Simulation summary

## gas-phase abstraction Mo((CH3)3CN)2(N(CH3)2)2 + H → Mo((CH3)3CN)2(CH3NCH2)(N(CH3)2) + H2
transition-state theory with Eckart tunneling on r²SCAN-D4//ωB97X-D3(BJ) results
remark: not checked against measurements
decadic logarithm of the reaction rate constant in cm³ per molecule per second at 100 °C in the high-pressure limit: -8.9
decadic logarithm of the reaction rate constant in cm³ per molecule per second at 200 °C in the high-pressure limit: -9.2
decadic logarithm of the reaction rate constant in cm³ per molecule per second at 300 °C in the high-pressure limit: -9.4
decadic logarithm of the reaction rate constant in cm³ per molecule per second at 400 °C in the high-pressure limit: -9.5

## monoclinic HfO$_2$ (space group #14), O-site S neighboring interstitial Cu, +2 charge state, spin-1/2, at the O site with 3 Hf neighbors at an average distance of 2.08 Å, near-C1 symmetry
r²SCAN on HSE06 geometries results
combined contribution of all copper atoms to the net spin magnetisation: 0.49 electrons
combined contribution of all hafnium atoms to the net spin magnetisation: -0.01 electrons
combined contribution of all oxygen atoms to the net spin magnetisation: 0.36 electrons
combined contribution of all sulfur atoms to the net spin magnetisation: 0.16 electrons

## bare TiN(100) surface, C atom (in C6H14N; bonded to 3 H and C; one of 4 alike) of the adsorbed product of the step SiH3* → SiH2* + H* (earlier: SiH3(NiPr2) dissociates at its bond to NiPr2), 0.86 nm⁻² coverage
r²SCAN on r²SCAN+rVV10 geometries results
remark: the product may have lower forms
net Bader charge of the carbon atom in the ground state: 0.02 e
highest minus lowest initial-state C 1s core-level shift (CLS) among like atoms: 0.30 eV

## SnF$_4$ (001), reaction Sn(PEt3)2* + 4 F* → Sn vacancy + SnF4(PEt3)2(g) at a top Sn atom (originally bonded to 6 F), 1.65 nm² supercell
ωB97M-V//r²SCAN+rVV10 results
remark: not checked against measurements; a state may be metastable
ΔE$_{des}$ of the etch product: 3.79 eV

## restructured amorphous Si$_3$N$_4$ with fluorine and NH, one impact of a neutral 15 eV Ar atom, incident at 0° to the surface normal, trajectory 1.77 Å from H (height 0.7 Å above the top) and 1.30 Å from a top-level N, 0 K slab, depth zero at the host's highest atom and increasing inward
r²SCAN molecular dynamics results
remark: one trajectory, not a mean; a learned potential made the glass
instantaneous penetration depth of the projectile at 1.3 fs: -3.14 Å
instantaneous penetration depth of the projectile at 8.8 fs: -2.50 Å
instantaneous penetration depth of the projectile at 16.3 fs: -1.87 Å
instantaneous penetration depth of the projectile at 25.3 fs: -1.19 Å
instantaneous penetration depth of the projectile at 35.8 fs: -0.59 Å
instantaneous penetration depth of the projectile at 40.3 fs: -0.42 Å

## gas-phase oxidative-addition pathway from RhCl(CO)$_2$ + PH$_3$ to RhH(PH$_2$)Cl(CO)$_2$
transition-state theory with Eckart tunneling on PW6B95-D3(BJ)//ωB97X-D3(BJ) results
remark: the same calculation in ωB97M-V missed its lab check on rates; overstated, as the saddle lies below the reactants; may be far slower at low pressure; the pair may be trapped as a complex
decadic logarithm of the reaction rate constant in cm³ per molecule per second at 100 °C in the high-pressure limit: -9.7
decadic logarithm of the reaction rate constant in cm³ per molecule per second at 200 °C in the high-pressure limit: -10.4
decadic logarithm of the reaction rate constant in cm³ per molecule per second at 300 °C in the high-pressure limit: -10.9
decadic logarithm of the reaction rate constant in cm³ per molecule per second at 400 °C in the high-pressure limit: -11.2

## amorphous In-Ga-Zn-O (In:Ga:Zn = 1:3:2), Zn atom (bonded to 5 O; to 4 O without the defect; 3.69 Å from the defect) at an O vacancy (charge 0; the missing O was bonded to 1 In, 2 Ga and 1 Zn; nearest metals In at 1.6 Å, Ga at 2.0 Å, Zn at 2.1 Å, Ga at 2.2 Å and Zn at 3.6 Å)
r2SCAN meta-GGA results
remark: not checked against measurements; a learned potential made the glass; with the core hole its sign may differ
Zn 1s XPS binding energy shift (initial-state approximation) referenced to the mean of all Zn sites in the defect-free film: -0.21 eV
initial-state Zn 1s core-level shift (CLS) from the same atom's binding energy in the pristine structure: -0.20 eV

## 4H-SiC (space group P63mc), vacancy of C next to interstitial H, on the quasi-cubic site of C, net spin 0 μB at charge +1 and 1 μB at charge 0
r2SCAN meta-GGA results
remark: this method missed its lab check
(+1/0) level relative to the valence band maximum: 1.54 eV
(+1/0) level's depth below the conduction band minimum: 1.07 eV

## (001)-oriented monoclinic ZrO$_2$ after surface hydroxylation (7.5 × 10¹⁴ OH/cm² in bridging sites), surface O atom (bonded to 2 Zr; accepting an H bond from N; 0.8 Å below the adsorbate-free surface's top heavy atom) beside reacted Hf(NMe2)4 (turned into C8H26HfN4 (with H2 from the slab, on O)), 0.93 nm⁻² coverage
r²SCAN on r²SCAN+rVV10 geometries results
remark: other products may be lower
net Bader charge of the oxygen atom in the ground state: -1.27 e
Bader charge on O in the core-hole state, including the charge of the hole: -0.79 e

## AP-stacked bilayer CaI$_2$ along the sliding path from AbC AcB to AbC BaC, stacking notation starts at the bottom, capitals mark anions
r²SCAN+rVV10 results
remark: not checked against measurements
change in the electrostatic potential step (top vacuum minus bottom vacuum): 17.1 mV
out-of-plane 2D switchable polarisation (magnitude of ΔP$_z$/2): 0.076 pC/m
interlayer binding energy E$_b$: 9.43 meV/Å²
sliding energy barrier: 15.79 meV per unit cell
area-normalised energy barrier to interlayer sliding: 0.909 meV/Å²
ideal interlayer shear strength: 180 MPa

## H substituted for one N atom 0.8 Å below the N-terminated ε-TaN(10$\bar{1}$1) surface, H at the side of the vacancy, vacancy formation included
BEEF-vdW on rescaled rev-vdW-DF2 geometries results
remark: the same calculation in rev-vdW-DF2 missed its lab check on pure metals
substitution energy (H taken from gaseous ½ H2, N returned to gaseous NH3 minus 3/2 H2): 1.20 eV
segregation energy E$_{seg}$ with respect to the same type of site at a depth of 4.8 Å (negative if this site is favoured): -1.65 eV

## C dangling bond (backed by three Si) with added OH near the interface of Al2O3 on 4H-SiC(0001), d = 1.0 Å into 4H-SiC, interface 2: Al$_2$O$_3$/C-face 4H-SiC(000$\bar{1}$)
HSE06 hybrid DFT results
remark: one site in one model; shallow levels aren't counted; a lower structure may be missing; includes a wider rearrangement of the stack; involves a charge that breaks a bond of the interface's own; the carrier is trapped on other atoms nearby; its depth differs with its charge
stable charge state at the VBM of 4H-SiC: 0.00 e
stable charge q for a Fermi energy at the 4H-SiC conduction-band edge: -2 e

## polar orthorhombic (Pca21) HfO2 with Sc on 6.25% of the cation sites and compensating vacancies on 1.56% of the O sites, (111) film at -3% biaxial strain, one quasi-random Hf30Sc2O63 cell
r²SCAN+rVV10 results
mean polar displacement of the anions from their fluorite sites: 0.287 Å

## GaN, Ga-site Mn neighboring interstitial H, charge +1, spin 2, about Cs symmetry, nucleus: Ga with 4 N at 1.94 to 2.02 Å, 4.45 Å from the atom with the most spin
PBEsol on HSE06 geometries results
⁶⁹Ga quadrupole coupling constant: 18.1 MHz
Voronoi atomic spin population ρ: 0.019 electrons

## Si$_3$Ge (space group P-4m2) in which N replaces 0.521% of the Si atoms (1.9×10²⁰ cm⁻³), ordered alloy, periodic array of neutral dopants, site next to 4 Si, undoped r2SCAN lattice, site symmetry m, no SOC
r2SCAN meta-GGA results
remark: not checked against measurements
theoretical dopant-induced band-gap change ΔE$_g$ between host-derived band edges: 0.009 eV

## LaCl$_3$ (10$\bar{1}$0), reaction La* + 3 Cl* + 2 HI(g) → La vacancy + LaClI2(g) + 2 HCl(g) at a top La atom (originally bonded to 8 Cl), 1.96 nm² supercell
r²SCAN+rVV10 results
remark: this method missed its lab check on which materials etch
ΔE$_{overall}$ per atom removed: 4.97 eV

## bromellite (BeO), Be vacancy defect neighboring a Be vacancy defect, lowest-energy configuration for each charge state
HSE06 hybrid DFT results
remark: the spin is unsure; not checked against measurements
ε(0/-1) − E$_{VBM}$ at ΔV/V = -1.5% (hydrostatic): 1.830 eV
ε(0/-1) − E$_{VBM}$ at ΔV/V = +1.5% (hydrostatic): 1.817 eV
thermodynamic transition level ε(0/-1) relative to the valence band maximum under -2% biaxial strain in the (001) plane: 1.884 eV
thermodynamic transition level ε(0/-1) relative to the valence band maximum under +2% biaxial strain in the (001) plane: 1.679 eV
ε(0/-1) − E$_{VBM}$ for the lowest-energy orientation under [100] uniaxial stress at -1% strain: 1.893 eV
ε(0/-1) − E$_{VBM}$ for the lowest-energy orientation under [100] uniaxial stress at +1% strain: 1.826 eV

## amorphous Ga-Zn oxide (Ga:Zn = 1:5), O atom (bonded to 1 Ga and 3 Zn at 1.90 to 2.05 Å), defect-free, quenched sample 5
r²SCAN with semicore states results
remark: such values missed their lab check; a learned potential made the glass
NQCC C_Q for ¹⁷O: -1.66 MHz

## alpha-quartz SiO2 (space group P3221), S on O's site next to S on O's site, charge +1, spin 1/2, about C2 symmetry, nucleus: S with 2 Si at 2.13 to 2.15 Å, part of the defect and with the most spin, mean of 2 alike
r²SCAN on HSE06 geometries results
³³S nuclear quadrupole coupling constant: 14.3 MHz
Voronoi atomic spin population ρ: 0.436 electrons

## c-BN, B self-interstitial, charge +1, D2d symmetry, local vibrational mode: the highest of 2, mainly a stretch of B-B
r2SCAN meta-GGA results
harmonic vibrational frequency shift on substituting ¹⁰B for the defect's ¹¹B: 41.7 1/cm
isotope shift of the harmonic wavenumber (¹⁰B in place of ¹¹B at a B 1.42 Å from the defect's B): 41.6 cm-1

## amorphous In-Ga-Zn-O (In:Ga:Zn = 1:2:1), Ga atom (bonded to 4 O at 1.82 to 1.88 Å) (the lower in coupling of 2 such), quenched structure 8, no defects
r²SCAN with semicore states results
remark: such values missed their lab check; a learned potential made the glass
nuclear quadrupole coupling constant C_Q of ⁷¹Ga: 14.1 MHz

## amorphous indium gallium oxide with an atomic In:Ga ratio of 3:1, O atom (bonded to 2 In and 1 Ga at 1.90 to 2.10 Å), quenched structure 6, no defects
LAK on r²SCAN geometries results
remark: such values missed their lab check; a learned potential made the glass
NQCC C_Q for ¹⁷O: 4.96 MHz

## alpha-Al$_2$O$_3$, Al-site Ca neighboring Al-site Zn, lowest-energy configuration for each charge state
r2SCAN meta-GGA results
remark: not checked against measurements
(0/-1) level relative to the valence band maximum: 0.09 eV
pressure coefficient of the (0/-1) transition level relative to the valence band maximum: -11 meV/GPa
d(E$_C$ − E$_T$)/dp, 0/-1 level: 61 meV/GPa

## MgO (space group Fm-3m), Hg on Mg's site, charge +2, spin 1, about Oh symmetry, nucleus: Hg with 6 O at 2.15 to 2.16 Å, part of the defect and with the most spin
HSE06 hybrid DFT results
remark: the isotropic part lacks core polarization
principal ¹⁹⁹Hg hyperfine coupling smallest in magnitude: -1660 MHz
intermediate-magnitude principal value of the ¹⁹⁹Hg hyperfine tensor: -1660 MHz
largest-magnitude principal value of the ¹⁹⁹Hg hyperfine tensor: -1660 MHz